DyZn2 in Imma by r²SCAN → superconducting gap with the 4f electrons treated as nonmagnetic 0.11 meV, superconducting penetration depth λL (4f moments omitted) 56 nm, superconducting coherence length without 4f magnetic moments 630 nm, Sommerfeld constant γ including the electron-phonon factor (1 + λ) 5.6 mJ/(K² mol of formula units), spin-summed Fermi-level DOS 0.53 per eV per atom, plasma frequency ωp 4.3 eV
Al3Ge2O14SbSr3 in P321, no. 150 by r²SCAN → maximum longitudinal piezoelectric modulus e 0.41 C/m², maximum longitudinal piezoelectric strain coefficient 4.9 pC/N, maximum shear piezoelectric coefficient d 9.8 pC/N, unsigned hydrostatic piezo coefficient dh 0.0 pC/N, maximum longitudinal piezoelectric voltage coefficient 55.4 mV m/N, largest electromechanical coupling k_t² 1.2 %
CaCu2O4 in Pmna, no. 53 by r²SCAN+SOC (remark: The undoped crystal's own electrons and holes change the coefficient by 10 μV/K or more up to 10¹⁹ per cm³ at 900 K, and the second set's often at heavier doping and lower temperature too. Those values, of which some even have their sign reversed, hang on the gap, and on giving electrons and holes the same relaxation time. r2SCAN usually makes a gap too narrow. HSE06 gives these bands a gap of 2.52 eV) → undoped Seebeck coefficient α at 600 K (scattering rate ∝ DOS) -550 uV/K, undoped Seebeck coefficient α at 900 K (scattering rate ∝ DOS) -473 uV/K
Al2CaSi2 in P-3m1, no. 164 by r²SCAN+SOC (remark: The undoped crystal's own electrons and holes change the coefficient by 10 μV/K or more up to 10²⁰ per cm³ at 300 K, up to 10²⁰ at 600 K and up to 10²¹ at 900 K, and the second set's often at heavier doping and lower temperature too. Those values, of which some even have their sign reversed, hang on the overlap, and on giving electrons and holes the same relaxation time. r2SCAN can close a real gap. HSE06 gives these bands no gap) → undoped electrical conductivity over relaxation time along the a axis at room temperature 47 ×10¹⁸ per Ω m s, undoped electrical conductivity over relaxation time along the a axis at 600 K 54 ×10¹⁸ per Ω m s, undoped electrical conductivity over relaxation time along the a axis at 900 K 64 ×10¹⁸ per Ω m s, ratio of c-axis electrical conductivity to relaxation time at room temperature without doping 16 ×10¹⁸ per Ω m s, ratio of c-axis electrical conductivity to relaxation time at 600 K without doping 21 ×10¹⁸ per Ω m s, ratio of c-axis electrical conductivity to relaxation time at 900 K without doping 26 ×10¹⁸ per Ω m s
Ag2O3 in Fdd2 by r²SCAN → rms atomic displacement of silver per Cartesian direction at 298 K 0.073 Å, rms atomic displacement of oxygen per Cartesian direction at 298 K 0.088 Å
Sr(N3)2 (strontium diazide) in Fddd, no. 70, electron carriers by HSE06+SOC → maximum power factor divided by relaxation time at room temperature 4.6 ×10¹⁰ W/(m K² s), maximum power factor divided by relaxation time at 600 K 12 ×10¹⁰ W/(m K² s), maximum power factor divided by relaxation time at 900 K 21 ×10¹⁰ W/(m K² s)
BNiSe3 in C2/m, no. 12, T = 300 K by r²SCAN+rVV10 → phonon thermal conductivity along the a axis 52 W/m-K, LTC along the b-axis 46 W/m-K, LTC along the c-axis 6.7 W/m-K
BaTb2ZnO5 in Pnma, at 600 K by r²SCAN → lattice contribution to the thermal conductivity along a within one grain of size 100 nm 1.6 W/m-K, intragranular κ_lat along the b axis (grain size 100 nm) 2.1 W/m-K, c-axis κph within one 100 nm crystallite 1.6 W/m-K
Ba4MnO12Sn3 in Im-3m, no. 229 by r²SCAN+U → rms atomic displacement of barium per Cartesian direction at 298 K 0.070 Å, rms atomic displacement of manganese per Cartesian direction at 298 K 0.056 Å, rms atomic displacement of tin per Cartesian direction at 298 K 0.050 Å, rms atomic displacement of oxygen per Cartesian direction at 298 K 0.083 Å
Li2SeO4·H2O in P2_1, no. 4 by r²SCAN → maximum longitudinal piezoelectric modulus e 0.76 C/m², maximum longitudinal piezoelectric strain coefficient 15.9 pC/N, maximum shear piezoelectric coefficient d 15.5 pC/N, maximum longitudinal piezoelectric voltage coefficient 232 mV m/N, square of the largest thickness-shear coupling factor k 8.1 %, maximum effective transverse piezoelectric stress constant of a clamped thin film 0.45 C/m²
InS3Sc in P2_1/m, no. 11 by HSE → high-frequency dielectric constant 5.56, index of refraction 2.36, linear birefringence 0.170, below-gap reflectance 0.164, electronic polarizability 17.7 Å³ per formula unit
CoO8P2Ti in P-1, no. 2 by r²SCAN+U → √⟨u_a²⟩ of Co at 298 K 0.086 Å, rms displacement of Co along the b axis at 298 K 0.093 Å, 298 K rms displacement ⟨u_c²⟩^(1/2) of cobalt atoms 0.089 Å, √⟨u_a²⟩ of Ti at 298 K 0.071 Å, rms displacement of Ti along the b axis at 298 K 0.066 Å, 298 K rms displacement ⟨u_c²⟩^(1/2) of titanium atoms 0.077 Å
AlAsS4 in I222, no. 23 by r²SCAN → Kurtz–Perry effective second-harmonic generation coefficient dKP 8.89 pm/V, maximum second-order NLO coefficient d for co-polarized fundamental and SH waves 12.1 pm/V, Miller δ 0.251 pm/V
GePdTi in P-62m, no. 189 by r²SCAN (remark: without LO-TO splitting) → highest optical phonon frequency at Γ 260 cm⁻¹
zeta-divanadium pentoxide, T = 300 K by r²SCAN → phonon frequency below which 50% of the heat is carried 67 cm⁻¹, phonon frequency below which 90% of the heat is carried 342 cm⁻¹
AsCuLa2S5 in Cmc2_1, no. 36 by r²SCAN (remark: has imaginary modes; without LO-TO splitting) → highest optical phonon frequency at Γ 325 cm⁻¹
InSiTe in R-3m, no. 166 by r²SCAN+rVV10 → rms atomic displacement of indium per Cartesian direction at 0 K 0.043 Å, rms atomic displacement of silicon per Cartesian direction at 0 K 0.053 Å, rms atomic displacement of tellurium per Cartesian direction at 0 K 0.043 Å
FNbO4Zr in P222_1, no. 17 by r²SCAN → rms atomic displacement of zirconium per Cartesian direction at 0 K 0.034 Å, rms atomic displacement of niobium per Cartesian direction at 0 K 0.033 Å, rms atomic displacement of oxygen per Cartesian direction at 0 K 0.061 Å, rms atomic displacement of fluorine per Cartesian direction at 0 K 0.068 Å
ZrSe3 in P21/m by r²SCAN+rVV10 and r²SCAN → electron–LO-phonon coupling constant αe 0.548, conduction-band polaron binding energy 15 meV, m*_pol (electron) 0.49 mₑ, dimensionless Fröhlich hole–phonon coupling constant 0.467, Eb (hole polaron) 12 meV, effective mass of the hole polaron 0.63 mₑ
LaPS in Pnma, no. 62 by r²SCAN → rms atomic displacement of lanthanum per Cartesian direction at 0 K 0.035 Å, rms atomic displacement of phosphorus per Cartesian direction at 0 K 0.051 Å, rms atomic displacement of sulfur per Cartesian direction at 0 K 0.051 Å
Cu2HgSe4Si in Pmn2_1, no. 31 by HSE06+SOC → Sa (undoped, 600 K) -597 uV/K, Sa (undoped, 900 K) -404 uV/K, b-axis Seebeck coefficient αb (undoped, T = 600 K) -641 uV/K, b-axis Seebeck coefficient αb (undoped, T = 900 K) -435 uV/K, undoped thermopower at 600 K with ∇T along c -708 uV/K, undoped thermopower at 900 K with ∇T along c -460 uV/K
CaO6P2Rb2 in R-3m, no. 166, T = 300 K by r²SCAN → phonon frequency at 50% of cumulative κ_lat (grain size 100 nm) 89 cm⁻¹, phonon frequency at 90% of cumulative κ_lat (grain size 100 nm) 301 cm⁻¹
CrF6Na in Pnma, no. 62 by r²SCAN+U → maximum phonon frequency 786 cm⁻¹, highest Γ-point LO phonon wavenumber 786 cm⁻¹, mean phonon frequency 303 cm⁻¹, Debye temperature θD from the average phonon frequency 582 K, largest phonon DOS gap 157 cm⁻¹, E_ZPE 56.4 meV atom⁻¹
double perovskite Ba2HoO6Ru by r²SCAN (remark: without LO-TO splitting) → highest optical phonon frequency at Γ 776 cm⁻¹